With rev-vdW-DF2, we obtain for the reaction CH3CH2OH* → CH3CH2O* + H* on Rh(111) precovered with 1.9 (EtCp) per nm² (1.57 nm² cell) (remark: not checked against measurements) a reaction energy with each species adsorbed separately of -0.17 eV.
Calculations on the dissociation of adsorbed HCOOH into CHOH* and O* on Ir(111) bearing 1.9 hexafluoroacetylacetonate per nm² (1.61 nm² cell, hfac: hexafluoroacetylacetonate) with r2SCAN+rVV10//rev-vdW-DF2 (remark: not checked against measurements) yield a reaction energy with each species adsorbed separately of 0.07 eV.
With rev-vdW-DF2//r2SCAN+rVV10, we obtain for the etch step ClF3(g) → ClF (on 1 Si) + 2 F (each on 1 Si) (ClF3 breaking its Cl-F bond) on bare β-Si3N4(0001) (1.50 nm² cell) (remark: not checked against measurements; the surface is metastable, as it has a lower form) a reaction energy ΔE_r (product relative to isolated reactants) of -7.84 eV.
Calculations on the etch step (*Si)3SiBr + Cl(g) → Si-Cl-Si, with the radical bridging the two atoms whose bond has parted (Cl• breaking the Si-Si back bond) on Si(111), with one Br on each top Si atom (1.15 nm² cell) with rev-vdW-DF2//r2SCAN+rVV10 (remark: not checked against measurements; without the halogen atom's spin-orbit coupling) yield a reaction energy ΔE = E(product) − E(separated reactants), most favorable site found of 0.35 eV.
Calculations on the surface step Mo(CH2CHCHCH2)3* + O* → Mo(CH2CHCHCH2)2* + CH2CHCH(CH2)O* on the (110) face of molybdenum with RPBE//rev-vdW-DF2 (remark: this method puts whole depositions too far uphill) yield a reaction energy with each species adsorbed separately of 1.38 eV.
Calculations on the reaction H2* → 2 H* on Ru(10-15) precovered with 2.4 PhEt per nm² (1.69 nm² cell, PhEt: ethylbenzene) with r2SCAN+rVV10//rev-vdW-DF2 (remark: not checked against measurements; an adsorbed state may be short-lived; it may split as it lands) yield a reaction energy with each species adsorbed separately of -1.41 eV.
With r2SCAN+rVV10//rev-vdW-DF2, we obtain for the reaction CH3CH2CH* → CH3CH2C* + H* on Al-terminated D023-ZrAl3(110) (remark: not checked against measurements) a reaction energy with each species adsorbed separately of 0.49 eV.